1. CaAgSb in F-43m: M05-2X calculated energy gap 2.66 eV
2. LaAgNiZn in R3m, on the lattice of LaRhNiZn: hybrid DFT (HSE06) calculated energy gap 0.00 eV
3. rutile germanium(IV) oxide, +1% strain applied along the [001] axis: QSGW calculated energy gap 5.15 eV [experiment: unstrained GeO2 (rutile, P42/mnm): optical gap 5.35 eV (direct-allowed transition)]
4. RhRu in Pm3̄m, fixed RhAl cell: hybrid DFT (HSE06) calculated energy gap 0.00 eV
5. MgCd5S2Te4 in P3m1: GW (G₀W₀@r2SCAN) calculated energy gap 1.19 eV
6. Cs₃FI₂ in P3̄m1, fixed Cs₃FBr₂ cell: hybrid DFT (HSE06) calculated energy gap 5.16 eV
7. Al₈NiRh₃ in Pm3̄m: hybrid DFT (HSE06) calculated energy gap 0.00 eV
8. Au₄Ca₂GaIn₂Zn in C222: hybrid DFT (HSE06) calculated energy gap 0.00 eV